Simulation summary

At the finite-field PBEsol level, those unreacted O-H bonds that were held in place (5 per cell) around the step O-MoCl4* + H2O → O-MoCl3(OH)* + HCl (earlier: MoCl5 binds at O-H and loses Cl as HCl) on Q³ α-cristobalite SiO2(101) surface (4.9 SiOH nm⁻²) (cell area 1.6 nm²) (remark: not checked against measurements; the product may have lower forms; each bond is taken as a local mode) shows a total IR intensity of their stretching modes after the reaction step (electric field normal to the surface) of 147 km/mol. At the finite-field PBEsol level, those unreacted O-H bonds that were held in place (2 per cell) around the step O-H* + Hf(NEtMe)4 → O-Hf(NEtMe)3* + HNEtMe on fully passivated Si(100)-2×1 with one OH on each dimer atom along one side of the row and one H on each along the other (cell area 1.2 nm²) (remark: not checked against measurements; each bond is taken as a local mode) shows a combined infrared band strength of their stretches prior to the step, for polarisation normal to the surface of 34 km/mol.